Computed values

Formula; Symmetry; Method; Average volume per atom [Å^3/atom]
Sc4Sb3Se; Cmmm; PBEsol; 23